Calculated properties

a-InGaZnO₄ model prepared by cooling at 270 K/ps, O atom (bonded to 3 Ga at 1.84 to 1.96 Å), defect-free, melt-quenched sample 3 by HSE06 on r2SCAN geometries (remark: such values missed their lab check; a learned potential made the glass) => ¹⁷O quadrupolar coupling constant C_Q 6.79 MHz